With BLYP, we obtain for a PdCu₃(100) slab [I4/mmm] (slab thickness = 7.4 Å) (remark: doubtful: it includes the strain energy of another functional's geometry) a surface energy σ of 1.13 J m-2. With DFT (PBEsol), we obtain for a HfGe(001) slab [Fm3̄m] (slab thickness = 21.5 Å) a surface energy σ of 1.06 J m-2. With DFT (PBEsol), we obtain for a PtCuAl(110) slab [F4̄3m] (slab thickness = 8.2 Å) a surface energy σ of 1.37 J m-2. With DFT (PBEsol), we obtain for the (110) surface of Rb2Te5 [C2/m] (6.7 Å film) a surface energy σ of 0.15 J m-2. With DFT (r2SCAN), we obtain for a SrN(110) slab [C2/m] (slab thickness = 9.0 Å) a surface energy σ of 0.85 J m-2. With TM, we obtain for a CsAuF₆(112̄0) slab [R3̄m] (slab thickness = 8.1 Å) (remark: doubtful: it includes the strain energy of another functional's geometry) a surface energy σ of 0.10 J m-2. Calculations on a Ti₂Ta₂Ru₃Cu(112̄0) slab [R3m] (slab thickness = 6.6 Å) with r²SCAN+D3(BJ)-ATM (remark: doubtful: it includes the strain energy of another functional's geometry) yield a surface energy σ of 2.54 J m-2. Calculations on a Co₄Pt₅Cu(110) slab [P4/mmm] (slab thickness = 7.6 Å) with r²SCAN+rVV10 (remark: doubtful: it includes the strain energy of another functional's geometry) yield a surface energy σ of 2.50 J m-2. Calculations on a Sc₅GeS₄(100) slab [I4/m] (slab thickness = 8.2 Å) with DFT (PBEsol) yield a surface energy σ of 1.00 J m-2. With TM, we obtain for a C40 TiSi₂(0001) slab (slab thickness = 6.5 Å) a surface energy σ of 2.28 J m-2. With hybrid DFT (HSE06), we obtain for an ordered AlAs₀.₂₅Sb₀.₇₅(112̄0) slab [P3m1] (slab thickness = 6.4 Å) a surface energy σ of 0.59 J m-2. With DFT (PBEsol), we obtain for a La₂PdAs(110) slab [Cmcm] (slab thickness = 8.1 Å) a surface energy σ of 1.13 J m-2. Calculations on the (0001) surface of D019 MoCo3 [P63/mmc] (4.0 Å film) with DFT (PBEsol) yield a surface energy σ of 2.89 J m-2. With DFT (r2SCAN), we obtain for a RhCu₃(100) slab [I4/mmm] (slab thickness = 3.7 Å) a surface energy σ of 1.91 J m-2. Calculations on a Nb₂PdSi₂(100) slab [P4/mbm] (slab thickness = 12.8 Å) with SevenNet-l3i5 (machine-learned potential) yield a surface energy σ of 1.84 J m-2. With hybrid DFT (HSE06), we obtain for an ordered HfAs₀.₅P₀.₅(112̄0) slab [P6₃/mmc] (slab thickness = 9.2 Å) (remark: doubtful: it includes the strain energy of another functional's geometry) a surface energy σ of 1.84 J m-2. Calculations on the (100) surface of Ta2Mo [C2/m] (12.0 Å film) with EAM (force field) yield a surface energy σ of 2.45 J m-2. With hybrid DFT (HSE06), we obtain for a SrLaCo(100) slab [Cmcm] (slab thickness = 7.8 Å) (remark: doubtful: it includes the strain energy of another functional's geometry) a surface energy σ of 0.27 J m-2. Calculations on the (110) surface of Y5PtTe4 [I4/mmm] (6.0 Å film) with hybrid DFT (HSE06) (remark: doubtful: it includes the strain energy of another functional's geometry) yield a surface energy σ of 0.46 J m-2. Calculations on a LuScO₃(112̄0) slab [P6₃/mmc] (slab thickness = 3.5 Å) with TM (remark: doubtful: it includes the strain energy of another functional's geometry) yield a surface energy σ of 1.29 J m-2. Calculations on the (110) surface of ZrRhAs [F-43m] (4.3 Å film) with DFT (r2SCAN) yield a surface energy σ of 1.73 J m-2. Calculations on an AuZn₅(101̄0) slab [P6̄2m] (slab thickness = 16.5 Å) with r²SCAN+SOC (remark: doubtful: it includes the strain energy of another functional's geometry) yield a surface energy σ of 1.00 J m-2. With DFT (PBEsol), we obtain for a SrAuP(100) slab [Immm] (slab thickness = 8.6 Å) a surface energy σ of 0.97 J m-2. With HISS, we obtain for a La₂NSeF(110) slab [C2/m] (slab thickness = 15.1 Å) (remark: doubtful: it includes the strain energy of another functional's geometry) a surface energy σ of 0.87 J m-2. With HSEsol, we obtain for a SrLaAu₃(001) slab [Cmcm] (slab thickness = 4.6 Å) (remark: doubtful: it includes the strain energy of another functional's geometry) a surface energy σ of 0.91 J m-2. With r²SCAN+SOC, we obtain for a Mg₄La₂PtAg(010) slab [Amm2] (slab thickness = 4.4 Å) (remark: doubtful: it includes the strain energy of another functional's geometry) a surface energy σ of 0.93 J m-2. With DFT (PBEsol), we obtain for a V₄W₅(010) slab [C2/m] (slab thickness = 4.3 Å) a surface energy σ of 3.29 J m-2. With DFT (r2SCAN), we obtain for a Ti₆CoS₂(101̄0) slab [P6̄2m] (slab thickness = 17.3 Å) (remark: doubtful) a surface energy σ of 1.38 J m-2. With DFT (LDA), we obtain for a CsIO₃(100) slab [Pmn2₁] (slab thickness = 13.1 Å) (remark: doubtful: it includes the strain energy of another functional's geometry) a surface energy σ of 0.32 J m-2. With DFT (LDA), we obtain for the (001) surface of PtGeSb [P21/c] (8.8 Å film) (remark: doubtful: it includes the strain energy of another functional's geometry) a surface energy σ of 1.18 J m-2. Calculations on the (100) surface of MgAc2O4 [I4/mmm] (9.8 Å film) with r²SCAN+D4 yield a surface energy σ of 1.37 J m-2. With r²SCAN+D3(BJ)-ATM, we obtain for a PdIn(001) slab [P2₁3] (slab thickness = 7.8 Å) a surface energy σ of 1.16 J m-2.